formula	symmetry	theory	average electron effective mass [m0]
monoclinic C10H12IN3O6S	#11	r2SCAN+rVV10	36.00
monoclinic Ba2Ni2ClF7	#11	r2SCAN+U	16.00